DFT results

PBEsol predicts that CdBiS2I [#12] has a computed electronic band gap of 1.5 eV.
LDA predicts that Ti6IrSb [Pm-3] has a mean density of states in a window of roughly ±0.4 eV centred on E_F of 1.205 states/eV per atom and a highest zone-center phonon frequency of the computed cell of 315.4 cm^-1.
HSE06 predicts that HfZrSn2O8 [#71] has a computed electronic band gap of 4.0 eV.
SevenNet-0 (machine-learned potential) gives MgCdZn2O4 [#65] (shear strain of +0.75% between the [010] and [001] directions) an energy difference ΔE with respect to the unstrained lattice of 0.062 meV atom⁻¹ and a stress in shear of 0.255 GPa.